TaHfN2 (P-6) by r²SCAN -> electronic density of states near the Fermi level (within about 0.4 eV) 0.333 states/eV per atom
SnZnCTe (R3m), (11-20) slab, 7.6 Å slab by revPBE (remark: doubtful: it includes the strain energy of another functional's geometry) -> γ_surf 0.36 J m⁻²
defect stannite In2ZnSe4, (101) slab, 5.2 Å slab by HSE06@PBE -> electron affinity 4.64 eV
L12 Pt3Ag (Pm-3m) by PET-MAD-S 1.6 (machine-learned potential) -> E_form 0.01 eV per atom
1T-NbS2, neutral S monovacancy, (0001)-oriented, in-plane biaxial strain of +1%, supercell size 27 atoms by r²SCAN+rVV10 -> electronic density of states near the Fermi level (within about 0.4 eV) 0.409 states/eV per atom
PTaC2, Mg substituting for P (4-fold site) in a sheet, 1 in 8 by optB88-vdW (remark: doubtful) -> work function φ 5.67 eV
TiZrO4 (P2/c), (001) slab, 7.7 Å slab by LDA -> electron affinity 3.98 eV
Al2B4N3P3 (Cm) by PBEsol -> electronic density of states near the Fermi level (within about 0.4 eV) 0.093 states/eV per atom
CdI2-type FeBr2, nanosheet, 2L by rev-vdW-DF2 -> magnetization M 1.33 μB per atom
zinc blende GaAs (F-43m), (110) slab, 8.2 Å slab by WC (remark: doubtful: it includes the strain energy of another functional's geometry) -> γ_surf 0.70 J m⁻²; vs experimental value: surface energy 0.76 J/m² ((110) face, fracture surface energy)
VNb, (100) slab, thickness of about 8 Å, with substitution of the outermost V by Ta by PBE (remark: doubtful) -> work function φ 3.93 eV
Si3CGe2 (P3m1), (11-20) surface, 3.6 Å film by LDA (remark: doubtful: it includes the strain energy of another functional's geometry) -> γ_surf 0.73 J m⁻²